Calculated properties

Task: estimate the r2SCAN meta-GGA result for Cd3HgSe2Te2 (space group P3m1).
Answer: wavenumber of the lowest-lying optical phonon at the Brillouin zone centre (negative if imaginary) 19.72 cm-1

Task: estimate the r2SCAN meta-GGA result for indium arsenide (space group Pa-3).
Answer: wavenumber of the lowest-lying optical phonon at the Brillouin zone centre (negative if imaginary) 48.94 cm-1

Task: estimate the HSE06 hybrid DFT result for Ni2HfGe2 (space group I4/mmm).
Answer: wavenumber of the lowest-lying optical phonon at the Brillouin zone centre (negative if imaginary) 101.5 cm-1

Task: estimate the GGA-PBEsol result for Ti2Ru3Ga (space group P4/mmm).
Answer: wavenumber of the lowest-lying optical phonon at the Brillouin zone centre (negative if imaginary) 113.4 cm-1

Task: estimate the GGA-PBEsol result for lithium peroxide (space group P-6m2) (12 GPa).
Answer: wavenumber of the lowest-lying optical phonon at the Brillouin zone centre (negative if imaginary) 266.2 cm-1 and basal-plane (⊥ c) lattice thermal conductivity at T = 300 K 14.27 W/(m K)

Q: What does GGA-PBEsol give for PdPtAuCu2 (space group Cm) (at 2.5 GPa)?
A: The wavenumber of the lowest-lying optical phonon at the Brillouin zone centre (negative if imaginary) is 103.1 cm-1.

Q: What does r2SCAN meta-GGA give for LuScTi4Co6 (space group I4/mmm)?
A: The wavenumber of the lowest-lying optical phonon at the Brillouin zone centre (negative if imaginary) is 95.44 cm-1.

Task: estimate the GGA-PBEsol result for SrMg2P2O8 (space group R-3).
Answer: wavenumber of the lowest-lying optical phonon at the Brillouin zone centre (negative if imaginary) 73.83 cm-1, average ε∞ 2.929, isotropically averaged refractive index n(λ → ∞) 1.711 and birefringence Δn (ne − no) -0.002